{"formula": "SnAl7", "sg": "P4/mmm", "xc": "PET-OMat-S (machine-learned potential)", "formation enthalpy [eV per atom]": 0.1}